DFT results

According to r2SCAN+rVV10, bis(N,N'-diisopropylacetamidinato)cobalt adsorbed on bare Cu(111) slab (1.48 nm² supercell) (remark: a lower, reacted state exists; the adsorbed molecule has a nearly broken bond) has a shortest distance from the molecule's N to the surface's Cu of 2.09 Å, a shortest distance from the molecule's Co to the surface's Cu of 2.50 Å, a largest Co-N bond stretch on adsorption of 26 % and a Q_Bader(adsorbate) of -0.23 e.

At the transition-state theory on r2SCAN+rVV10 level, MoO2Cl2 adsorbed on a full inhibitor layer of 3-hexyne (bound by hexyne + H* → C6H11*; 2.8 per nm²), less one molecule per cell, on OH-terminated wz-CoO(0001), 5.7 bridge-bonded OH per nm², a model for cobalt's native oxide (1.40 nm² supercell) (remark: not checked against measurements; with estimated vibrations) shows a molecular desorption activation energy from the local Arrhenius slope at 400 °C of 2.14 eV, a log10(ν_des / s⁻¹) for desorption of the intact molecule at 400 °C of 17.7, a log10 of the first-order rate constant for molecular desorption in s⁻¹ at 250 °C of -2.9, a log10 of the first-order rate constant for molecular desorption in s⁻¹ at 400 °C of 1.7 and a log10 of the first-order rate constant for molecular desorption in s⁻¹ at 550 °C of 4.6.

At the HSE06-D3(BJ)//r2SCAN+rVV10 level, the reaction MoH2(C5H5)* + H2 → MoH3* + CpH on AlN(0001), with NH2 on three in four of the top Al atoms and NH3 on the rest, carrying the product of N-H* + MoCp2H2 → N-MoH2(C5H5)* + CpH (1.00 nm² cell) (remark: not checked against measurements; a higher saddle may lie on the way; a spin crossing wasn't calculated; the polar slab has an unscreened field; the precursor's own reaction is doubtful) shows a reaction barrier from the adsorbed state of 1.34 eV and an apparent barrier (transition state vs. separated reactants) of 1.24 eV.

According to r2SCAN+rVV10, the reaction Hf(NMe2)4 → HfC8H24N4(H)* (in which the surface's O-H bond parts, with what it took from the surface in brackets; Hf(NMe2)4 = tetrakis(dimethylamido)hafnium) at a full inhibitor layer of imidazole (bound by imidazole + OH* → C3H3N2* + H2O; 3.3 per nm²) on amorphous HfO2 surface with an OH density of 6.7 nm⁻² (1.19 nm² supercell) (remark: not checked against measurements; one patch of a glass that a learned potential made) has a reaction energy to the adsorbed products, relative to the separated reactants of -1.92 eV.

According to optB88-vdW//r2SCAN+rVV10, (cyclopentadienyl)tris(dimethylamido)hafnium adsorbed on a full inhibitor layer of benzenethiol (bound by PhSH → C6H5S* + ½ H2; 1.9 per nm²) on bare Ru(0001) slab (1.57 nm² supercell) (remark: not checked against measurements) has a molecular adsorption energy (negative if bound) of -1.03 eV.

At the optB88-vdW//r2SCAN+rVV10 level, the reaction MoCl5 → MoCl4* + Cl* at a full inhibitor layer of butyltrihydroxysilane (bound by Si(nBu)(OH)3 → SiC4H11O3* + ½ H2; 5.2 per nm²) on bare Mo(110) (1.54 nm² cell) (remark: not checked against measurements; includes a rearrangement of the surface; other bonds change too; the inhibitors move aside, over an unknown barrier; the reference layer relaxed to a lower form) shows a reaction energy to the adsorbed products, relative to the separated reactants of 0.63 eV.

According to r2SCAN+rVV10, the reaction Ru(EtCp)2 → C14H17Ru* + H* (by C-H scission, on the surface's metal atoms; Ru(EtCp)2 = bis(ethylcyclopentadienyl)ruthenium) on (2×1)-O/W(110) with 1/2 ML of O at 3-fold sites (1.13 nm² supercell) has a C–H separation at the saddle point for the bond that breaks of 1.47 Å, a lower bound on the imaginary frequency of the transition state of 1094 cm⁻¹ and a ZPE correction to the transition-state energy, relative to the separated reactants of -0.16 eV.

At the transition-state theory on optB88-vdW//r2SCAN+rVV10 level, the reaction RuCpEt(CO)2 → Ru(C5H5)Et(CO)* + CO* (RuCpEt(CO)2 = dicarbonyl(cyclopentadienyl)(ethyl)ruthenium) at a full inhibitor layer of aniline (bound by aniline → C6H6N* + ½ H2; 4.5 per nm²) on bare TiN(100) (1.78 nm² cell, gas at 10 Pa) (remark: not checked against measurements; from a constrained structure, not a true saddle; the final products' energy is unknown; with estimated vibrations) shows a log10 of the net rate per site in s⁻¹ at 150 °C, ignoring competing reactions of -40.8, a log10 of the net rate per site in s⁻¹ at 250 °C, ignoring competing reactions of -33.4 and a log10 of the net rate per site in s⁻¹ at 350 °C, ignoring competing reactions of -28.3.

At the ωB97M-V//r2SCAN+rVV10 level, the reaction Ru(C6H6)(chd) → Ru(C6H6)* + chd (Ru(C6H6)(chd) = (benzene)(1,3-cyclohexadiene)ruthenium) on hydroxylated m-ZrO2(-111) surface (4.5 bridging OH/nm²) (1.33 nm² supercell) (remark: r2SCAN+rVV10 missed its lab check on barriers; a lower path may exist) shows a reaction barrier from the adsorbed state of 2.18 eV and an apparent barrier (transition state vs. separated reactants) of 1.06 eV.

At the transition-state theory on rev-vdW-DF2//r2SCAN+rVV10 level, MoOCl4 adsorbed on 2×1 reconstruction of Si(100) with one NH2 and one H coadsorbed on each dimer and NH2 at the same end of every dimer in a row (surface cell area 1.18 nm², p = 10 Pa) (remark: not checked against measurements; an electron probably moves on adsorption) shows a log10 of the equilibrium fractional coverage by the intact molecule at 250 °C, ignoring reactions of -1.4.

According to transition-state theory on rev-vdW-DF2//r2SCAN+rVV10, the reaction [C6H5O]* + Ru(EtCp)2 → EtCp* + [C6H5O]Ru(EtCp) (Ru(EtCp)2 = bis(ethylcyclopentadienyl)ruthenium) at a full inhibitor layer of phenol (bound by phenol + OH* → C6H5O* + H2O; 4.1 per nm²), less one molecule per cell, on amorphous SiO2 with 4.1 OH per nm² (1.45 nm² cell, gas at 10 Pa) (remark: not checked against measurements; from a constrained structure, not a true saddle; one patch of a glass that a learned potential made; the slab has a lower form; with estimated vibrations) has an Arrhenius activation energy for reaction from the adsorbed state (250 °C) of 4.62 eV, a base-10 logarithm of the unimolecular rate constant from the adsorbed state in s⁻¹ at 250 °C of -33.4 and a log10 of the reactive sticking coefficient at 250 °C of -45.3.

At the rev-vdW-DF2//r2SCAN+rVV10 level, the reaction C2H3O2* + H2 → AcOH + H* at a full inhibitor layer of acetic acid (bound by AcOH + OH* → C2H3O2* + H2O; 3.4 per nm²) on W native oxide, modeled as a-WO3 with 4.1 OH/nm² (1.46 nm² supercell) (remark: r2SCAN+rVV10 missed its lab check on layers' densities and losses; from a constrained structure, not a true saddle; one patch of a glass that a learned potential made; the reference surface relaxed to a lower form) shows a reaction barrier from the adsorbed state of 1.10 eV and an apparent barrier (transition state vs. separated reactants) of 0.98 eV.